DFT results

At the PET-OMat-S (machine-learned potential) level, 6H-silicon carbide (-1.2% biaxial strain in the (11-20) plane) shows an E_strained − E_unstrained of 5.194 meV per atom and a mean biaxial stress (tension positive) of -6.659 GPa.
According to PET-MAD-S 1.6 (machine-learned potential), an ultrathin sheet of tungsten sulfoselenide (+2.25% uniaxial strain along a shortest lattice vector, other dimensions held) has an E_strained − E_unstrained of 6.196 meV per atom and an in-plane uniaxial stress (+ tensile, − compressive) of 2.855 N/m.
At the PBEsol level, WTiO4 in P-421m (+4.5% biaxial strain in the (001) plane) (remark: doubtful) shows an E_strained − E_unstrained of 51.08 meV per atom.
At the rev-vdW-DF2 level, Mo2S3Se in P3m1 (+3% uniaxial strain along [1-100], other dimensions held) shows an E_strained − E_unstrained of 10.23 meV per atom and an axial stress under uniaxial loading (tensile positive) of 5.663 GPa.
At the PET-OMAD-S (machine-learned potential) level, CdHgSe2 in P3m1 (+2.4% uniaxial strain along [1-100]) shows an E_strained − E_unstrained of 2.014 meV per atom and an axial stress under uniaxial loading (tensile positive) of 0.968 GPa.
At the MACE-MPA-0 (machine-learned potential) level, Co2PtCu4 in R3m (-3.6% biaxial strain in the (0001) plane, other dimensions held) shows an E_strained − E_unstrained of 45.82 meV per atom and a mean biaxial stress (tension positive) of -18.24 GPa.
According to PBEsol, SrCaVO4 in I4mm (-2.4% uniaxial strain along [001], other dimensions held) (remark: doubtful) has an E_strained − E_unstrained of 6.185 meV per atom.
According to PET-OMat-S (machine-learned potential), Ti2CrN3 in Immm (+4.5% shear strain between [100] and [010]) has an E_strained − E_unstrained of 6.521 meV per atom and a stress in shear of 4.966 GPa.
According to r²SCAN, B-alpha cesium tin triiodide (+2% uniaxial strain along [001]) (remark: doubtful) has an E_strained − E_unstrained of 2.228 meV per atom.
At the PET-OMAD-S+D3(BJ) (machine-learned potential) level, Ga4TeSeS2 in P3m1 (-1% uniaxial strain along [1-100]) shows an E_strained − E_unstrained of 0.568 meV per atom and an axial stress under uniaxial loading (tensile positive) of -0.836 GPa.
At the MACE-MPA-0 (machine-learned potential) level, Cd2Zn2S3Se in P3m1 (+1.5% uniaxial strain along [0001], other dimensions held) shows an E_strained − E_unstrained of 1.726 meV per atom and an axial stress under uniaxial loading (tensile positive) of 1.514 GPa.
According to PBE, SnCdSe2 in P4/mmm (+2.4% uniaxial strain along [001], other dimensions held) has an E_strained − E_unstrained of 4.569 meV per atom and an axial stress under uniaxial loading (tensile positive) of 2.255 GPa.
At the Stillinger-Weber (force field) level, Cd5Hg3Te8 in Pm (-3% biaxial strain in the (010) plane) shows an E_strained − E_unstrained of 13.67 meV per atom and a mean biaxial stress (tension positive) of -2.170 GPa.
At the LDA level, Ge3Si in Cm (+3% biaxial strain in the (001) plane) shows an E_strained − E_unstrained of 18.94 meV per atom and a mean biaxial stress (tension positive) of 4.536 GPa.
According to MACE-MPA-0+D3(BJ) (machine-learned potential), Sb2Se3 in Pnma (-0.75% uniaxial strain along [010]) has an E_strained − E_unstrained of 0.197 meV per atom and an axial stress under uniaxial loading (tensile positive) of -0.307 GPa.
At the PBE level, Pb2TiSnO6 in Pmm2 (-1% biaxial strain in the (001) plane) shows an E_strained − E_unstrained of 0.497 meV per atom and a mean biaxial stress (tension positive) of -0.336 GPa.
According to r²SCAN, Sc3AlN4 in I4/mmm (+0.5% biaxial strain in the (001) plane) has an E_strained − E_unstrained of 0.599 meV per atom and a mean biaxial stress (tension positive) of 2.093 GPa.
According to GFN1-xTB (tight binding), B20 CoSi in P213 (-1% biaxial strain in the (001) plane) has an E_strained − E_unstrained of 2.534 meV per atom and a mean biaxial stress (tension positive) of -3.610 GPa.
At the PET-OMAD-S (machine-learned potential) level, SnSi3CGe3 in Pmm2 (-1.2% biaxial strain in the (001) plane) shows an E_strained − E_unstrained of 2.452 meV per atom and a mean biaxial stress (tension positive) of -1.724 GPa.
At the SevenNet-l3i5 (machine-learned potential) level, SrCaRu2O6 in I-42m (+1% biaxial strain in the (001) plane) shows an E_strained − E_unstrained of 1.552 meV per atom and a mean biaxial stress (tension positive) of 2.050 GPa.
According to SevenNet-l3i5 (machine-learned potential), Sn4Ge3Si5 in Cm (+1% biaxial strain in the (100) plane) has an E_strained − E_unstrained of 1.404 meV per atom and a mean biaxial stress (tension positive) of 0.819 GPa.
According to r²SCAN, HfNbO4 in R-3m (+3.6% uniaxial strain along [0001], other dimensions held) (remark: doubtful) has an E_strained − E_unstrained of 12.97 meV per atom.
At the PBE level, BaSiN2 in Cmce (+2% uniaxial strain along [010]) shows an E_strained − E_unstrained of 1.621 meV per atom and an axial stress under uniaxial loading (tensile positive) of 1.693 GPa.
According to PET-MAD-S 1.6 (machine-learned potential), an ultrathin sheet of BiSbS3 (+2.4% biaxial strain in its plane) has an E_strained − E_unstrained of 4.692 meV per atom and an avg. in-plane σ2D (tension > 0) of 1.040 N/m.